Simulation summary

Ta3PtB4 (Pmmm) by PET-OMat-S (machine-learned potential) (remark: without LO-TO splitting) -> ω_max(Γ) 752 cm-1